Calculated properties

r2SCAN predicts that Pb2ZnTeO6 (No. 225) has an E_form of -1.29 eV atom⁻¹.
HSE06 with spin-orbit coupling predicts that AuPo2Cl (No. 63) has an E_inv (HSE06, negative for inverted bands) of -1.42 eV, a SOC-included electronic gap at the HSE06 level of 0.00 eV and a topological gap (HSE06) of 0.00 eV.
r2SCAN+rVV10 predicts that K3Cu3As2 (No. 166) has an E_form of -0.38 eV atom⁻¹.
r2SCAN with spin-orbit coupling gives rhombohedral Bi2Se3 an E_inv (r2SCAN, negative for inverted bands) of 0.05 eV.
r2SCAN with independent particles and HSE06's gap predicts that Hg4Sb4O5Br6 (No. 14) has a high-frequency dielectric constant ε∞ in the independent-particle approximation of 4.48, an Abbe no. of 12.3, a polarization anisotropy of the absorption onset of 0.16 eV, a theoretical maximum solar cell efficiency for a film 500 nm thick of 2.1 % and a linear absorption coefficient at a wavelength of 589 nm of 0.00 per μm.
Boltzmann equation in PET-OMAD (on a structure that the potential relaxed and DFT didn't) predicts that anatase HfO2 (temperature: 300) has an average lattice thermal conductivity at 300 K from the Boltzmann transport equation with a machine-learned potential of 14.62 W/m·K. In the lab, HfO2 (phase not stated) shows a thermal conductivity of 1.14 W/(m K) (298 to 698 K).
r2SCAN+rVV10, for the best-conducting or the mean polarisation predicts that Ba3N4 (No. 5) has a lowest plasmon energy (best-conducting or mean polarization) of 3.28 eV.
r2SCAN, with a core hole predicts that BaNiP (P63/mmc) (element: Ni) has a mean EB(Ni 2p3/2) with the core hole included of 851.95 eV and a maximum Ni 2p3/2 BE difference between sites of 0.00 eV.
r2SCAN+rVV10, from the Fermi surface predicts that KW3O9 (P6/mmm) has an average plasma frequency of 3.60 eV.
r2SCAN gives RbLiGeF6 (F-43m) an average volume per atom of 14.0 A^3/atom.
r2SCAN predicts that ScRuB4 (No. 65) has an average volume per atom of 9.4 A^3/atom.
HSE06 predicts that Ruddlesden-Popper Sr2SnO4 (No. 139) has an average volume per atom of 14.8 A^3/atom.
r2SCAN predicts that LiCaAs (Pnma) has a mass density of 3.30 g/cm³, an E_hull (compound itself excluded from the hull) of -81 meV/atom and an E_coh per atom of 3.41 eV atom⁻¹.
r2SCAN predicts that LiAgTe (No. 62) has an E_form of -0.58 eV atom⁻¹.
r2SCAN predicts that NaGaS2 (No. 122) has a mass density of 2.86 g/cm³, an E_hull (compound itself excluded from the hull) of -32 meV/atom and an E_coh per atom of 3.59 eV atom⁻¹.
r2SCAN gives CaZn4O5 (I-4) a mass density of 4.99 g/cm³, an E_hull (compound itself excluded from the hull) of 56 meV/atom and an E_coh per atom of 4.11 eV atom⁻¹.
r2SCAN predicts that SrPd3Cu2 (No. 191) has a mass density of 8.48 g/cm³, an E_hull (compound itself excluded from the hull) of 2 meV/atom, an E_coh per atom of 4.04 eV atom⁻¹ and a density of states at the Fermi level of 0.36 per eV per atom.
r2SCAN gives scheelite-type AgReO4 a maximum eigenvalue of the hole effective-mass tensor of 49.26 m_e, an energy separation to the next band at the valence band maximum of 0.20 eV, a minimum CB to CB+1 separation ΔE_min around the CBM of 0.16 eV, a smallest energy separation to the next band among states near the valence band maximum of 0.00 eV, an energy separation between the CBM and the opposite-spin conduction band edge of 0.00 eV and an abs(Ev↑ − Ev↓) of 0.00 eV.
r2SCAN+rVV10, averaged at 300 K gives Cs2AgRhCl6 (No. 225) a mean hole effective mass mh* of 4.92 m_e.
r2SCAN gives Ti2CuBe3 (No. 166) an average volume per atom of 11.6 A^3/atom.
r2SCAN gives SrAgP (No. 194) a maximum eigenvalue of the hole effective-mass tensor of 0.94 m_e, an energy separation to the next band at the valence band maximum of 0.00 eV, a minimum CB to CB+1 separation ΔE_min around the CBM of 0.01 eV and a smallest energy separation to the next band among states near the valence band maximum of 0.00 eV.
r2SCAN gives HfBCl (No. 164) an intrinsic resistivity at 300 K of 31.4 μΩ-cm.
linear response in r2SCAN predicts that Pd2GaSi (No. 225) has a r2SCAN electron-phonon coupling strength of 0.92.
vdW-DF3-opt2 predicts that AcBiI (Cmcm) has a calculated bandgap of 0.00 eV.